{"formula": "rhombohedral BaAl2O(BO3)2", "sg": "R32", "xc": "diffusion Monte Carlo on cohesion (with LDA's fixed nodes)", "cohesive energy by diffusion Monte Carlo [eV per atom]": 6.45}
{"formula": "orthorhombic perchlorate of potash (KClO4)", "sg": "Pnma", "xc": "diffusion Monte Carlo on cohesion (with LDA's fixed nodes)", "cohesive energy by diffusion Monte Carlo [eV per atom]": 2.77}
{"formula": "β-tellurium(VI) oxide", "xc": "diffusion Monte Carlo on cohesion (with LDA's fixed nodes)", "cohesive energy by diffusion Monte Carlo [eV per atom]": 3.25}
{"formula": "KAsO3", "sg": "Pbcn", "xc": "diffusion Monte Carlo on cohesion (with LDA's fixed nodes)", "cohesive energy by diffusion Monte Carlo [eV per atom]": 4.13}
{"formula": "monoclinic SiB2O5", "sg": "C2", "xc": "diffusion Monte Carlo on cohesion (with LDA's fixed nodes)", "cohesive energy by diffusion Monte Carlo [eV per atom]": 6.58}
{"formula": "orthorhombic elemental iodine", "expt.": "cohesive energy = 1.11 eV per atom (0 K)", "xc": "diffusion Monte Carlo on cohesion (with LDA's fixed nodes)", "cohesive energy by diffusion Monte Carlo [eV per atom]": 1.28}
{"formula": "rhombohedral CsSbBr6", "sg": "R-3", "xc": "diffusion Monte Carlo on cohesion (with LDA's fixed nodes)", "cohesive energy by diffusion Monte Carlo [eV per atom]": 2.43}
{"formula": "CdI2-type zirconium(IV) selenide", "expt.": "cohesive energy = 5.09 eV per atom (heats of formation)", "xc": "diffusion Monte Carlo on cohesion (with LDA's fixed nodes)", "cohesive energy by diffusion Monte Carlo [eV per atom]": 5.29}
{"formula": "monoclinic diarsenic triselenide", "sg": "P2_1/c", "expt.": "As2Se3 (phase not stated): cohesive energy = 2.93 eV per atom (heats of formation)", "xc": "diffusion Monte Carlo on cohesion (with LDA's fixed nodes)", "cohesive energy by diffusion Monte Carlo [eV per atom]": 2.83}
{"formula": "Ca4SbPO", "sg": "P4/nmm", "xc": "diffusion Monte Carlo on cohesion (with LDA's fixed nodes)", "cohesive energy by diffusion Monte Carlo [eV per atom]": 4.09}
{"formula": "monoclinic antimonic oxide (Sb2O5)", "sg": "C2/c", "expt.": "cohesive energy = 4.2 eV per atom", "xc": "diffusion Monte Carlo on cohesion (with LDA's fixed nodes)", "cohesive energy by diffusion Monte Carlo [eV per atom]": 4.28}
{"formula": "LiBO2", "sg": "I-42d", "xc": "diffusion Monte Carlo on cohesion (with LDA's fixed nodes)", "cohesive energy by diffusion Monte Carlo [eV per atom]": 5.95}